First-principles data

r2SCAN run on N_O near the a-HfO2/a-InGa3Zn2O8 interface, interface 1, depth 2.3 Å into a-InGa3Zn2O8, CN(Ga) = 2, CN(In) = 1 (remark: one site in one model; a metastable level in HSE06; the glass itself may hold the carrier; includes a wider rearrangement of the stack; not converged with the cell's size; the same calculation in HSE06 missed its lab check) finished: Et − Ev (+3/+2), a-InGa3Zn2O8 = 1.41 eV, Et − Ev (+2/+1), a-InGa3Zn2O8 = 1.15 eV